Calculated properties

Q: What does our DFT code (PBE, 216 sites) and PyCCE give for the NV⁻ center in diamond with 2.5% ¹³C under (0, 0, +1)% strain?
A: The contact coupling a of ¹³C at C1 is 119 MHz, the nuclear memories per centre is 0.883 and the Ramsey time T2* is 0.587 µs.

Task: estimate the VASP (PBE) and PyCCE result for the singly positively charged ClV defect in cubic SiC with ¹³C and ²⁹Si abundances of 0.8% and 1.4%, respectively, at a strain of (0%, 0%, +1%).
Answer: contact coupling a of ¹³C at C1 36.1 MHz, nuclear memories per centre 0.218, Ramsey time T2* 4.23 µs and Hahn-echo time T2 2.86 ms